{"formula": "H-transfer step from adsorbed BHF₂ to the Mo(111) surface, BHF₂* → BF₂* + H*", "xc": "rev-vdW-DF2", "remark": "not checked against measurements", "reaction energy (each species adsorbed separately) [eV]": -0.09}
{"formula": "amorphous Sc2O3", "case": "reaction Sc-O + H2O → Sc-OH + H-O of one molecule with one Sc-O bond, lowest found in a search over such bonds", "xc": "PBE0-D3(BJ) on r2SCAN+rVV10 geometries", "remark": "the same calculation in r2SCAN+rVV10 missed its lab check on reaction energies; a learned potential made the glass; the search is unsure in glasses with a metal; the attacked bond doesn't fully break", "reaction energy (from the free gas and the empty glass, negative if favourable) [eV]": -0.93}
{"formula": "conversion of Ta(NH₂)Cl* to Ta(HCl)(NH)* on N-terminated ε-TaN(101̄1)", "xc": "r2SCAN+rVV10//rev-vdW-DF2", "remark": "this method puts whole depositions too far uphill", "reaction energy (each species adsorbed separately) [eV]": 2.59}
{"formula": "a-SiO₂ with an OH site density of 4.1 sites/nm²", "case": "reaction O-[C3H9Si]* + MoOCl4 → O-MoOCl3* + [C3H9Si]Cl at a full inhibitor layer of (dimethylamino)trimethylsilane (bound by SiMe3(NMe2) + H* → SiC3H9* + C2H7N; 2.8 per nm²), less one molecule per cell,, 1.45 nm² cell", "xc": "HSE06-D3(BJ)//r2SCAN+rVV10", "remark": "not checked against measurements; one patch of a glass that a learned potential made; the slab has a lower form", "reaction energy (from the separated reactants to the adsorbed products) [eV]": -0.34, "reaction energy (from the separated reactants to the separated products) [eV]": -0.07}
{"formula": "elementary step SiF₃CH₃* + * → CH₃* + SiF₃* on Si-terminated TaSi₂(101̄2)", "xc": "RPBE//rev-vdW-DF2", "remark": "not checked against measurements", "reaction energy (each species adsorbed separately) [eV]": 0.15}
{"formula": "the reaction Ru(C2H5)(CO)* → Ru(C2H5)* + CO* on Ru(0001)", "xc": "r2SCAN+rVV10//rev-vdW-DF2", "remark": "this method puts whole depositions too far uphill", "reaction energy (each species adsorbed separately) [eV]": -0.06}
{"formula": "Si(110), with one H on each top Si atom", "case": "reaction Si-H* + SiH3Cl → Si-Cl* + SiH4, 1.25 nm² cell", "xc": "ωB97M-V//r2SCAN+rVV10", "remark": "not checked against measurements", "reaction energy (from the separated reactants to the adsorbed products) [eV]": -0.21, "reaction energy (from the separated reactants to the separated products) [eV]": -0.06, "desorption energy of the gaseous product [eV]": 0.15}
{"formula": "elementary step MoH* + H* → Mo* + H₂* on Mo₅Si₃(110) with Si termination", "xc": "r2SCAN+rVV10//rev-vdW-DF2", "remark": "this method puts whole depositions too far uphill", "reaction energy (each species adsorbed separately) [eV]": 1.23}
{"formula": "H* + MoH₂* → H₂* + MoH* on Si-terminated tetragonal MoSi₂(112)", "xc": "optB88-vdW//rev-vdW-DF2", "remark": "this method puts whole depositions too far uphill", "reaction energy (each species adsorbed separately) [eV]": 0.88}
{"formula": "CH₂N* → CH₂* + N* on the Si-terminated tetragonal WSi₂(112) surface", "xc": "rev-vdW-DF2", "remark": "not checked against measurements; the surface itself rearranges", "reaction energy (each species adsorbed separately) [eV]": -0.44}
{"formula": "the reaction SiH3CH2CHCH2* → CH2CHCH2* + SiH3* on Ni/Si-terminated NiSi(111)", "xc": "RPBE//rev-vdW-DF2", "remark": "not checked against measurements", "reaction energy (each species adsorbed separately) [eV]": -0.92}
{"formula": "bare Co(0001) slab", "case": "reaction HfCl4 → HfCl3* + Cl* at a full inhibitor layer of 3-hexyne (bound by hexyne → C6H9* + ½ H2; 3.4 per nm²), less one molecule per cell,, 1.47 nm² cell", "xc": "rev-vdW-DF2//r2SCAN+rVV10", "remark": "not checked against measurements", "reaction energy (from the separated reactants to the adsorbed products) [eV]": -0.61}